DFT results

- lithium beryllium fluoride LiBe₂F₅ [C2/c]: r²SCAN+rVV10 (remark: without LO-TO splitting) top zone-centre optical mode 968 cm-1
- LuCoIn₅ intermetallic [P4/mmm]: r²SCAN net magnetization 0.0 μ_B/atom
- gallium aluminum antimonide GaAl₄Sb₅ [Imm2]: DD-r²SCANH with spin-orbit coupling computed electronic band gap 1.4 eV; vs experiment: Al0.8Ga0.2Sb (alloy, F-43m): band gap = 1.49 eV (300 K, cast ingot, p-type 8.6e17 to 2.8e18 cm-3, optical)
- CClNPbS [Pnma]: r²SCAN+rVV10 wavenumber of the softest optical phonon 28 cm-1, top of the phonon spectrum at Γ with the LO–TO correction applied 2131 cm-1, total hyperbolic bandwidth 152 cm-1, frequency of the softest polar mode 57 cm-1
- Li2Mg2HfTeSe4 [C2/m]: r²SCAN volumetric mass density 5.21 g/cm^3, E_coh 3.88 eV atom⁻¹
- rubidium silver bismuth bromide Rb₂AgBiBr₆ [I4/m]: r²SCAN+rVV10 (remark: without LO-TO splitting) top zone-centre optical mode 173 cm-1
- CsSrCl3 [Pnma]: r²SCAN+rVV10 volumetric mass density 3.13 g/cm^3, energy relative to competing phases 18 meV/atom, E_coh 4.03 eV atom⁻¹
- Os₂Au₃Al₃ intermetallic [P4/mmm]: r²SCAN net magnetization 0.0 μ_B/atom
- Hf₆RuPb₂ intermetallic [P6̄2m]: r²SCAN E_form -0.3 eV atom⁻¹
- ClFHK [Ima2]: r²SCAN net magnetization 0.0 μ_B/atom
- calcium rhodium hydride Ca₂RhH₇ [R3̄m]: HSE computed electronic band gap 4.1 eV
- platinum thallium antimonide Pt₅TlSb [P4/mmm]: r²SCAN net magnetization 0.0 μ_B/atom